## CoNiSi4 (#123), (101) facet, 12.4 Å film
LDA results
WF: 5.0 eV

## AuGe2 (Fm-3m), (311) surface, 5.6 Å film
PBEsol results
WF: 4.6 eV

## ordered Sc0.5In0.5N (#166), (10-10) facet, 5.6 Å film
WC results
WF: 4.5 eV

## FeB-type TiSi (#62), (001) facet, 12.4 Å film
PBEsol results
WF: 4.1 eV

## L12 MgAg3 (#221), (111) facet, 9.4 Å film
PBEsol results
WF: 4.4 eV

## ordered PtGe0.5Si0.5 (#31), (100) facet, 7.3 Å film
PBEsol results
WF: 4.9 eV

## KMgBi, thin (100)-oriented layer, about 7 Å thick (on the ordered crystal's own axes), with Hg for the outermost K
PBEsol results
WF: 4.4 eV

## La2PtAlSi2 (Imm2), (100) surface, 8.5 Å film
PBE results
WF: 3.4 eV

## TiNbRu2 (#225), (110) facet, 6.6 Å film
PBEsol results
WF: 4.6 eV

## Ti3CN2 (#164), (10-10) facet, 10.5 Å film
LDA results
WF: 4.1 eV

## ZrTiSi2 (Pmn21), (100) surface, 7.5 Å film
PBE results
WF: 3.7 eV

## CaB6 (#221), (110) facet, 8.8 Å film
rSCAN results
WF: 5.2 eV
expt.: CaB6 (Pm-3m): work function 2.86 eV (thermionic emitter)

## LiCoO2 (#186), (11-20) facet, 7.1 Å film
WC results
WF: 4.4 eV
expt.: LiCoO2 (R-3m): work function 4.36 eV (p-type)

## Hf2RuNi (P4/mmm), (110) surface, 9.1 Å film
PBE results
WF: 4.2 eV

## HfTaSe4, ultrathin sheet
PBEsol results
WF: 4.9 eV

## MoSi2, (001) film, about 8 Å thick, with Al for the outermost Si
PBEsol results
WF: 3.4 eV

## TaNb4Ru5 (C2/m), (100) surface, 19.9 Å film
PBEsol results
WF: 4.0 eV

## CuAl2-type FeGe2, (101) facet, 7.5 Å film
PBEsol results
remark: not the ground state
WF: 4.5 eV

## bcc Li, (110) facet, 7.3 Å film
BLYP results
WF: 2.9 eV
expt.: Li (Im-3m): work function 2.93 eV (polycrystal, field emission)

## ordered CuS0.5Te0.5 (#99), ultrathin sheet, 4 layers
PBE+D3(BJ) results
remark: doubtful
WF: 4.8 eV

## Fe3Sn, (0001) film, about 8 Å thick
r2SCAN results
WF: 4.6 eV

## W2Ta (#164), (10-10) facet, 7.9 Å film
PBE results
WF: 4.3 eV

## C54 TiSi2 (#70), (100) facet, 6.0 Å film
PBEsol results
WF: 4.0 eV
expt.: TiSi2 (Fddd): work function 3.95 eV

## ordered Zr0.25Ti0.75N (#12), (010) facet, 4.6 Å film
PBE results
WF: 3.1 eV

## anti-NiAs-type NbN, (10-10) facet, 10.2 Å film
PBE results
WF: 3.7 eV
expt.: NbN (phase not stated): work function 3.92 eV

## In (#194), (0001) facet, 5.5 Å film
r2SCAN+rVV10 results
WF: 4.2 eV
expt.: In (tetragonal, In type, I4/mmm): work function 4.08 eV

## Fe6AlAsN2 (I-42m), (100) surface, 5.2 Å film
r2SCAN results
remark: doubtful
WF: 4.1 eV

## L12 Pd3Fe (#221), (111) facet, 6.6 Å film
PBE results
WF: 4.9 eV

## BiSbSe2Te, I substitutional on Te in a sheet, 1 in 7
r2SCAN results
WF: 4.7 eV

## CoNiCu (C2/m), (100) surface, 6.1 Å film
PBEsol results
WF: 5.3 eV

## Fe2SSe (P4mm), sheet, 1 layer
PBE+D3(BJ) results
remark: doubtful
WF: 4.8 eV

## Hf3ZrCN (Amm2), (010) surface, 15.1 Å film
PBE results
WF: 2.8 eV